First-principles data

Formula & System & Method & Remark & Result \\
\hline
otherwise clean Si(001)-2×1 & reaction GeH3* → GeH2* + H* (decomposition of an adsorbed fragment; the group's H moves to a surface Si atom that is three or more bonds from its site, and its Ge atom bonds to a surface Si atom that is two bonds from its site) at the two atoms of one dimer (Si-GeH3 and Si-H), 2.36 nm² cell & HSE06-D3(BJ)//r2SCAN+rVV10 & r2SCAN+rVV10 missed its lab check on barriers; a lower path may exist; its electronic state is in doubt; the path was followed in a higher electronic state & E_act 0.87 eV; reverse barrier height Eb,rev 1.55 eV \\
amorphous SiO2 with 4.1 OH per nm² & reaction O-H* + Hf(OiPr)4 → O-Hf(OiPr)3* + iPrOH (Hf(OiPr)4 = tetraisopropoxohafnium), 1.45 nm² cell & rev-vdW-DF2//r2SCAN+rVV10 & r2SCAN+rVV10 missed its lab check on barriers; a lower path may exist; one patch of a glass that a learned potential made; the slab has a lower form & reaction barrier from the adsorbed state 0.31 eV; ETS relative to the separated reactants -1.17 eV \\